Computed values

When Pca2₁ HfO2 with Ca on 3.12% and Mo on 3.12% of the cation sites (fully relaxed Hf30CaMoO64 supercell, one special quasi-random structure) is calculated with r2SCAN+rVV10 (remark: not checked against measurements), the unit-cell edge length a is 5.237 Å, the lattice parameter b is 5.022 Å and the cell length c is 5.051 Å.

We ran HISS on a Si–H defect pair (Si_Al–H_i) in alpha-Al2O3 (spin magnetic moments of 1 and 0 μB in charge states +1 and 0, respectively, metastable in charge state 0) (remark: one charge is never the lowest (negative U); such values missed their lab check) and found that its full width at half maximum of the emission band at 0 K for electron capture at charge +1 is 0.89 eV and its FWHM at 0 K of the luminescence from hole capture by a centre of charge 0 is 0.93 eV.

When the reaction N-H* + WF6 → N-WF5* + HF (first ligand exchange) on NH-terminated TiN(111) with NH at every N site of the next layer (A = 0.93 nm² per surface cell) is calculated with r2SCAN+rVV10 (remark: this method missed its lab check on barriers; a higher saddle may lie on the way; a lower path may exist; the path ends above the lowest product, and the step's own rise may be far lower), the overall reaction barrier, maximum energy rise from any state to a subsequent state, including product desorption is 2.06 eV.

When the decomposition of surface-bound O3 to surface-bound O2 and O on Ru(0001) with 2.0 coadsorbed CH2CHCHCH2 per nm² (in-plane cell area 1.02 nm²) is calculated with optB88-vdW//rev-vdW-DF2 (remark: the same calculation in rev-vdW-DF2 missed its lab check on clean surfaces' barriers; an adsorbed state may be short-lived; no saddle, as the path falls straight to the products; a reactant or product has no intact minimum; further bonds break past the saddle), the energy at the proposed path's maximum minus that of the non-interacting adsorbed products is 2.91 eV.

When randomly placed Os atoms on Si sites in OsSi (space group Pm-3m) (6.1 per 100 lattice sites, or 12% of the Si sites, begun with parallel moments, atoms at rest, averaged over directions) is calculated with r2SCAN + Kubo-Greenwood on PBEsol geometries (remark: spin-orbit coupling, which is left out, would probably raise it; this functional tends to overestimate metals' moments; relaxed without spin), the spin-resolved residual resistivity for spin aligned with the starting magnetization is 340 μΩ-cm and the ρ_0↓ (↓ = spin antiparallel to the starting moments) is 340 μΩ-cm.

We ran ωB97M-V//ωB97X-D3(BJ) on the gas-phase dissociative electron attachment e⁻ + SbH2(NHtBu) → SbH(NHtBu)⁻ + H (remark: not checked against measurements) and found that its thermochemical onset at 0 K is 1.52 eV.

When an O atom (bonded to 2 In and 2 Zn; 3.85 Å from the defect) at an O vacancy (charge +2; the missing O was bonded to 2 In and 2 Zn; nearest metals Zn at 2.4 Å, In at 2.5 Å, Zn at 2.7 Å, In at 2.8 Å and Zn at 2.9 Å) in amorphous indium zinc oxide with an atomic In:Zn ratio of 1:1 is calculated with HSE06 on r2SCAN geometries (remark: such values missed their lab check; a learned potential made the glass), the ¹⁷O quadrupole coupling constant (C_Q) is -2.05 MHz.

We ran RPBE on r2SCAN geometries on substitutional Cd on the Si site (Cd_Si) in Ni2Si (space group Pnma) (rich limits from the elemental reference phases or the onset of spontaneous vacancy formation, neglecting secondary compound phases) (remark: not checked against measurements) and found that its solution energy of Cd under Ni-rich conditions, relative to bulk Cd is 0.55 eV and its solution energy of Cd under Si-rich conditions, relative to bulk Cd is 2.10 eV.

When Cl replacing Si at the coincidence-lattice interface between Si-terminated NiSi2(111) and Ta-terminated TaN(0001) in the WC structure (one impurity atom per 0.88 nm², near-coincidence match of 7:12 surface cells, in-plane rotation 10.9°, misfit accommodated by straining TaN -1% and -1%) is calculated with DFT (r2SCAN) (remark: not checked against measurements; an idealized interface, with no sites tried inside the TaN; the host has moments that may be an artifact; the conductor would break within itself first), the E_seg^surf for solute left on TaN after separation (reference: substitutional site in bulk NiSi2, negative if bound) is -5.51 eV.

When an O atom (bonded to 3 Ga; 3.02 Å from the defect) at an O vacancy holding one H (charge +1; as H on metal; the missing O was bonded to 3 Ga; nearest metals Ga at 1.9 Å, Ga at 2.0 Å, Ga at 2.4 Å, Ga at 2.8 Å and Ga at 3.6 Å) in Ga2O3 in the amorphous phase is calculated with DFT (r2SCAN) (remark: such values missed their lab check; a learned potential made the glass), the ¹⁷O quadrupole coupling constant (C_Q) is 4.86 MHz and the asymmetry parameter η of the electric field gradient tensor is 0.16.

We ran r2SCAN+rVV10 on the band of the rock of CH3 bonded to three Mo (the higher in wavenumber of 2 such; one mode per cell) at the reacting site after the step AlMe2(OiPr) → AlMe(OiPr)* + Me* on clean Mo(110) (in-plane cell area of 1.1 nm²) (remark: not checked against measurements; the product may have lower forms) and found that its IR intensity per cell from the dynamic dipole normal to the surface is 0.0 km/mol.

When a Zn atom (bonded to 4 O; 2.86 Å from the defect) at an O vacancy holding two H (charge 0; as two H on metals; the missing O was bonded to 2 Ga and 1 Zn; nearest metals Ga at 1.7 Å, Ga at 2.0 Å, Zn at 2.4 Å, Zn at 3.0 Å and Zn at 3.3 Å) in amorphous gallium zinc oxide with an atomic Ga:Zn ratio of 1:1 is calculated with DFT (r2SCAN) (remark: such values missed their lab check; a learned potential made the glass), the C_Q (e²qQ/h) of ⁶⁷Zn is 22.6 MHz and the asymmetry parameter η of the electric field gradient tensor is 0.51.

When an Al–S defect pair (Al_Si–S_O) in alpha-quartz SiO2 (charge +2, spin 1/2, about C1 symmetry, nucleus: Al with 4 O at 1.66 to 1.92 Å and 1 Si at 2.62 Å, part of the defect, 3.57 Å from the atom with the most spin) is calculated with hybrid DFT (HSE06) (remark: the isotropic part lacks core polarization), the ²⁷Al Fermi contact coupling A_iso is -1.25 MHz and the axial part b of the aluminum-27 hyperfine interaction (A∥ = A_iso + 2b) is 0.50 MHz.

When the reaction Ir(C2H4)2(Cp)* → Ir(cyclo[CCHCHCHCH])(C2H4)2* + H* on Ir(211) precovered with 5.5 H per nm² (in-plane cell area 1.82 nm²) is calculated with rev-vdW-DF2 (remark: this method missed its lab check on clean surfaces' barriers; the barrier may be far too high, as the path may not begin at the reactant's lowest pose), the apparent activation energy relative to the gas-phase reactant is -2.13 eV and the transition-state destabilization relative to the clean surface, both energies referenced to the gas (positive = less stable) is 1.69 eV.

We ran r2SCAN molecular dynamics on a recoiling As atom in InGaAs2 (CuAu-ordered zinc blende structure, bonded to 2 Ga and 2 In, 144-atom cell at 0 K, kicked along [1 -0.15 -0.7], 42° from pointing at a bonded neighbour, on a line that passes 1.1 Å from the As atom 4.2 Å ahead) (remark: not checked against measurements) and found that its stored energy of the relaxed damage for a recoil energy of 15.7 eV is 5.70 eV and its stored energy of the relaxed damage for a recoil energy of 17.2 eV is 5.38 eV.

We ran r2SCAN+rVV10 on r2SCAN geometries on an interstitial Ge in OSG (SiCOH) (a quarter of bridging linkages CH2) (total cell charge 0, mean over cells of the lowest-energy site) (remark: not checked against measurements; the glass is a bond-switching model) and found that its solution energy relative to bulk Ge is 1.97 eV and its solution energy with a gas-phase Ge atom as reference is -2.09 eV.

We ran DFT (r2SCAN) on a-In-Nb-O (In:Nb = 5:1) containing an H_i defect (remark: a learned potential made the glass; not checked against measurements; some of its traps are shallow in r2SCAN, and may ionise in a larger cell) and found that its SD over sites of E(OH beside 2 trapped e⁻) − E(hydride) at q = -1 is 0.34 eV.

We ran G0W0@ωB97X-D3(BJ)//ωB97X-D3(BJ) on gaseous HfF(OH)2 (name: fluorodihydroxohafnium) (remark: not checked against measurements) and found that its binding energy of the occupied level numbered 1 from the HOMO, degenerate sets counted once is 7.0 eV, its binding energy of the occupied level numbered 2 from the HOMO, degenerate sets counted once is 12.3 eV, its binding energy of the occupied level numbered 3 from the HOMO, degenerate sets counted once is 12.5 eV, its binding energy of the occupied level numbered 4 from the HOMO, degenerate sets counted once is 14.3 eV, its binding energy of the occupied level numbered 5 from the HOMO, degenerate sets counted once is 14.9 eV and its binding energy of the occupied level numbered 6 from the HOMO, degenerate sets counted once is 16.9 eV.

When C on O's site with added H near the interface of amorphous SiO2 on amorphous InGaZnO4 (1.7 Å into the amorphous InGaZnO4 from interface 1) is calculated with HISS (remark: one site in one model; the passivant doesn't stay bonded at the defect; its depth differs with its charge; not checked against measurements), the binding energy with respect to atomic H (positive = exothermic binding), q = 0 → 0 is 3.62 eV.

When a bilayer of SnSSe (S-Sn-Se from the bottom) on ZrSe2 in AbC BaC stacking (sites lettered from the bottom, anions in capitals, strained to a common lattice) is calculated with rev-vdW-DF2 (remark: not checked against measurements), the electrostatic potential offset between vacuum plateaus (top minus bottom) is 173.8 mV, the frequency of the shearing vibration between rigid layers is 14.0 cm⁻¹ and the layer-breathing phonon frequency with the layers treated as rigid is 30.5 cm⁻¹.

When one Ca atom on free-standing monolayer h-BN with a Stone-Wales defect (where it lands from above) is calculated with r2SCAN+rVV10 (remark: this method missed its lab check; the atom heals the defect), the h above the central plane of the sheet is 2.18 Å.

We ran PBE0-D3(BJ) on r2SCAN+rVV10 geometries on the reaction Ge-Se + HBr → Ge-Br + H-Se of one molecule with one Ge-Se bond in GeSe2 glass (scission of one 2.44 Å bond chosen for its low-energy product, with 2 Se around the attacked germanium and 2 Ge subtending 94° at the leaving selenium) (remark: a learned potential made the glass; leaves out any barrier to the bond's final parting) and found that its calculated E_g(Γ) at the transition state is 2.33 eV.

We ran HSE06 on r2SCAN geometries on an O atom (bonded to 2 Ga and 2 Zn; 3.64 Å from the defect) at interstitial H (charge -1; as H on metal; nearest metals Ga at 1.6 Å, Zn at 2.1 Å, Zn at 2.8 Å, Ga at 2.9 Å and Zn at 3.5 Å) in amorphous gallium zinc oxide with an atomic Ga:Zn ratio of 2:1 (remark: such values missed their lab check; a learned potential made the glass; usually not the lowest form at this charge; includes a lasting rearrangement of the glass) and found that its ¹⁷O quadrupole coupling constant (C_Q) is 3.25 MHz.

We ran r2SCAN-D4//ωB97X-D3(BJ) on the gas-phase ion-pair formation e⁻ + BMe2(NiPr2) → BMe2⁻ + NiPr2⁺ (rearranged) + e⁻ (remark: not checked against measurements) and found that its thermochemical onset at 0 K is 9.57 eV.

When substitutional Pt on the Ge site (Pt_Ge) in argutite (GeO2) (charge +1, spin 1/2, about D2h symmetry, nucleus: O with 3 Ge at 1.88 to 1.90 Å, 3.92 Å from the atom with the most spin, mean of 8 alike) is calculated with PBEsol on HSE06 geometries, the isotropic part of the ¹⁷O hyperfine tensor is -0.21 MHz, the anisotropic part b of the ¹⁷O hyperfine interaction (A∥ = a_iso + 2b) is -0.93 MHz, the ¹⁷O quadrupolar coupling constant C_Q is 7.78 MHz and the Voronoi spin population of the atom is 0.005 electrons.

When near-interfacial O_i defect in an a-HfO2/a-InGa3Zn2O8 stack (a-HfO2, 0.1 Å from interface 2, neighbours 1 Hf + 2 O at q = +2, 2 Hf + 1 In at q = -2) is calculated with DFT (r2SCAN) (remark: one site in one model; the same calculation in HSE06 missed its lab check), the defect effective U parameter centered on charge state 0 is 1.33 eV.

We ran RPBE//rev-vdW-DF2 on CNH2* → NH2* + C* on Al/Cu-terminated θ-CuAl2(101) and found that its activation barrier relative to the adsorbed reactant is 0.71 eV.

We ran r2SCAN ΔSCF on r2SCAN+rVV10 geometries on a surface Ag atom (bonded to 9 Ag, and to Cl and Mo of the adsorbate; level with the adsorbate-free surface's top heavy atom) beside the adsorbed product of the step MoCl5 → MoCl4* + Cl* on clean Ag(111) (at a coverage of 0.87/nm²) (remark: its lab check passed, but had no case like this; may be in another magnetic state; the product may have lower forms; may include a change of magnetic state) and found that its Ag 3d5/2 BE (vs. E_F, one-point calibration to experiment) is 366.60 eV, its ΔBE(Ag 3d5/2) vs. the substrate peak is -1.71 eV and its relaxation contribution to the Ag 3d5/2 chemical shift with respect to the substrate peak is -1.48 eV.

We ran r2SCAN with HSE06 band edges on substitutional Re on the Al site (Re_Al) in YAl3N4 (space group Cm) (ordered-alloy cell, site 2a, N coordination number 4, mean interatomic distance to these N atoms 1.96 Å) (remark: spin-orbit coupling matters here, and is left out; less sure for a partly filled d or f shell; the host's gap may be too narrow) and found that its charge-state transition level (0/-1) referenced to the VBM is 2.85 eV and its charge-state transition level (0/-1) under the CBM is 0.86 eV.

When a near-interface Si-O bond (regular, non-defective) in SiO2 on polar-face Al0.25Ga0.75N (1.6 Å into the amorphous SiO2 from interface 1, the metal face, (0001), of Al0.25Ga0.75N against SiO2, total charge 0, reaction: Si-O + H2O → Si-OH + H-O) is calculated with RPBE + transition-state theory with a kT/h prefactor (remark: one path at one site in one model; may include a change elsewhere in the stack; not checked against measurements), the log10 of the ZPE-corrected forward rate constant in s⁻¹ at 125 °C is -10.8, the log10 of the ZPE-corrected forward rate constant in s⁻¹ at 400 °C is -0.9, the decadic logarithm of the ZPVE-corrected rate constant of the reverse reaction in s⁻¹ at 125 °C is -25.8 and the decadic logarithm of the ZPVE-corrected rate constant of the reverse reaction in s⁻¹ at 400 °C is -9.8.

We ran DFT (r2SCAN) on a Ga atom (bonded to 4 O; 3.90 Å from the defect) at interstitial H (charge -1; as H on metal; nearest metals In at 1.8 Å, In at 2.2 Å, Zn at 2.8 Å, In at 3.2 Å and Ga at 3.4 Å) in In-Ga-Zn oxide (amorphous, 3:2:1 metal atomic ratio) (remark: not checked against measurements; a learned potential made the glass; usually not the lowest form at this charge; without the cell's charged background, about 0.2 eV higher per unit of positive charge; with the core hole its sign may differ) and found that its initial-state ΔBE(Ga 1s) vs. the Ga mean in the defect-free film is -0.06 eV and its initial-state Ga 1s core-level binding energy shift relative to the same atom in the defect-free structure is -0.08 eV.

We ran HSE06 on r2SCAN geometries on a Ga atom (bonded to 4 O at 1.81 to 1.88 Å) in In-Ga-Zn oxide (amorphous, 2:1:3 metal atomic ratio) (pristine, quenched model 5) (remark: such values missed their lab check; a learned potential made the glass) and found that its ⁷¹Ga NMR quadrupolar coupling parameter C_Q is -19.2 MHz.